{"compound": "elementary step CH3C(CH2)CH3* + * → CH3C(CH2)CH2* + H* on Ru(10-15)", "method": "harmonic transition-state theory on RPBE//rev-vdW-DF2", "log10 of the forward rate constant in s⁻¹ (200 °C)": 12.0, "log10 of the forward rate constant in s⁻¹ (300 °C)": 12.1, "log10 of the forward rate constant in s⁻¹ (400 °C)": 12.2, "log10 of the backward rate constant in s⁻¹ (300 °C, per site at unit coverages)": 6.9, "log10 of the reaction probability per collision from the gas (300 °C)": 0.0}
{"compound": "scission of surface-bound MoO(C2H5)Cl3 into surface-bound MoOCl3 and C2H5 on Mo(110)", "method": "harmonic transition-state theory on rev-vdW-DF2", "remark": "this method missed its lab check on barriers; only an estimate, as no saddle converged", "log10 of the forward rate constant in s⁻¹ (200 °C)": 9.8, "log10 of the forward rate constant in s⁻¹ (300 °C)": 10.3, "log10 of the forward rate constant in s⁻¹ (400 °C)": 10.7, "log10 of the backward rate constant in s⁻¹ (300 °C, per site at unit coverages)": 0.1}
{"compound": "reaction Rh(acac)(cod)* → Rh(acac)* + cod* on Rh(111) precovered with 2.5 CH3 per nm²", "system": "1.57 nm² cell, acac: acetylacetonate, cod: 1,5-cyclooctadiene", "method": "harmonic transition-state theory on RPBE//rev-vdW-DF2", "remark": "the layer rearranges into a higher form than its reference, and a lower one may exist; the search may have missed a lower arrangement of the layer; DFT didn't follow the whole path; may be too fast, as any rise to the separated fragments isn't counted; the reactant is unbound in this method, so this means little", "log10 of the forward rate constant in s⁻¹ (200 °C)": -6.0, "log10 of the forward rate constant in s⁻¹ (300 °C)": -2.4, "log10 of the forward rate constant in s⁻¹ (400 °C)": 0.0}